Computed values

Task: estimate the DFT (LDA) result for Ga2Se2Te (R3m, #160).
Answer: ΔHf -0.37 eV/atom

Q: What does r2SCAN+rVV10 give for cubic GeTe (Fm-3m)?
A: The ΔHf is -0.02 eV/atom.
Experimentally, GeTe (R3m) has a formation enthalpy of -7.8 kcal/mol (298 K).

Task: estimate the DFT (LDA) result for the nickel vanadium nitride Ni2V2N (P4/mmm, #123) (remark: doubtful: it includes the strain energy of another functional's geometry).
Answer: ΔHf -0.55 eV/atom

Task: estimate the MACE-MPA-0 (machine-learned potential) result for the lithium lanthanum tin oxide LiLaSn2O6 (Pmm2, #25).
Answer: ΔHf -2.25 eV/atom

Task: estimate the SevenNet-l3i5 (machine-learned potential) result for the lead lanthanum titanium oxide PbLa2TiO6 (R-3, #148).
Answer: ΔHf -2.81 eV/atom

Q: What does rev-vdW-DF2 give for the indium aluminum nitride InAl5N6 (Cm, #8) (remark: doubtful: it includes the strain energy of another functional's geometry)?
A: The ΔHf is -1.29 eV/atom.

Task: estimate the DFT-PBEsol result for IrPtCu9Al intermetallic (Imm2, #44) (remark: doubtful: it includes the strain energy of another functional's geometry).
Answer: ΔHf -0.06 eV/atom

Q: What does DFT-PBE give for AgIn3 (P-6m2)?
A: The ΔHf is 0.03 eV/atom.

Q: What does LAK give for ordered Ta0.25Nb0.75P (C2/m, #12) (remark: doubtful: it includes the strain energy of another functional's geometry)?
A: The ΔHf is -0.60 eV/atom.

Q: What does DFT-r2SCAN give for Mn2Au3Ni3 (P-4m2) (remark: doubtful: it includes the strain energy of another functional's geometry)?
A: The ΔHf is -0.18 eV/atom.

Task: estimate the DFT-PBE result for RbCs3BrICl2 (P4/mmm).
Answer: ΔHf -1.84 eV/atom

Q: What does PBE+D3(BJ) give for the tantalum palladium sulfide Ta2PdS6 (C2/m, #12)?
A: The ΔHf is -0.95 eV/atom.

Task: estimate the MACE-MPA-0 (machine-learned potential) result for the potassium lanthanum hafnium oxide KLaHf2O6 (P4/mmm, #123).
Answer: ΔHf -3.45 eV/atom

Q: What does DFT-PBE give for Sr2ScBiO6 (P4/mmm) (remark: doubtful: it includes the strain energy of another functional's geometry)?
A: The ΔHf is -2.40 eV/atom.

Q: What does DFT-PBE give for the lead strontium ruthenium oxide PbSrRu2O6 (P4mm, #99)?
A: The ΔHf is -1.32 eV/atom.

Task: estimate the DFT-PBE result for Al2B2N3As (Amm2, #38).
Answer: ΔHf -0.31 eV/atom

Task: estimate the MS2 result for Na2Zn2CTe (Pmm2, #25) (remark: doubtful: it includes the strain energy of another functional's geometry).
Answer: ΔHf 0.11 eV/atom

Task: estimate the PET-OMat-S (machine-learned potential) result for TaSiC2 (P3m1) (P3m1 order with 12% unlike pairs).
Answer: ΔHf -0.05 eV/atom

Q: What does AM05 give for TaNbP2 (Imm2) (remark: doubtful: it includes the strain energy of another functional's geometry)?
A: The ΔHf is -1.06 eV/atom.

Q: What does DFT-PBE give for Hg6S5Te (P3m1, #156) (remark: doubtful)?
A: The ΔHf is -0.17 eV/atom.

Task: estimate the rev-vdW-DF2 result for the molybdenum vanadium selenide MoVSe4 (P-6m2, #187).
Answer: ΔHf -0.70 eV/atom

Q: What does LAK give for the potassium scandium niobium oxide KScNb2O6 (Amm2, #38) (remark: doubtful: it includes the strain energy of another functional's geometry)?
A: The ΔHf is -2.73 eV/atom.

Q: What does DFT-PBE give for a sheet of AlOCl (remark: doubtful: it includes the strain energy of another functional's geometry)?
A: The ΔHf is -2.37 eV/atom.

Task: estimate the DFT (LDA) result for RbAu2Br3 (Cmcm) (remark: doubtful: it includes the strain energy of another functional's geometry).
Answer: ΔHf -0.67 eV/atom

Q: What does PBE+U give for the scandium bismuth manganese oxide ScBi4Mn3O12 (C2, #5)?
A: The ΔHf is -2.05 eV/atom.

Q: What does SCAN give for Na6SiSe (P-6m2, #187) (remark: doubtful: it includes the strain energy of another functional's geometry)?
A: The ΔHf is -0.36 eV/atom.

Q: What does PET-OMat-S (machine-learned potential) give for the lanthanum gadolinium hydride LaGdH6 (R-3m, #166)?
A: The ΔHf is -0.59 eV/atom.

Task: estimate the DFT-PBE result for TiSi7C8 (P3m1, #156) (remark: doubtful: it includes the strain energy of another functional's geometry).
Answer: ΔHf -0.22 eV/atom

Q: What does DFT-PBEsol give for the lithium indium oxide LiInO2 (P4/mmm, #123) (initial structure: P4mm)?
A: The ΔHf is -1.44 eV/atom.

Q: What does LAK give for the lithium manganese niobium oxide LiMnNbO4 (P4322, #95) (remark: doubtful: it includes the strain energy of another functional's geometry)?
A: The ΔHf is -2.58 eV/atom.

Q: What does DFT-PBEsol give for the lithium silver indium telluride LiAgIn2Te4 (I-4, #82)?
A: The ΔHf is -0.39 eV/atom.

Task: estimate the r2SCAN+rVV10 result for ordered InP0.5Sb0.5 (P-4m2, #115).
Answer: ΔHf -0.22 eV/atom